Computed values

Calculations on monoclinic YAgS<sub>2</sub> in C2, monoclinic with vdW-DF3-opt1 yield an electron band mass of 0.47 m_0.

With SevenNet-l3i5 (machine-learned potential), we obtain for tetragonal Cu<sub>2</sub>NiSiS<sub>4</sub> in I-42m, tetragonal (remark: not the ground state) a min. optical phonon freq. at Γ (imag. as negative) of 72.97 cm^-1.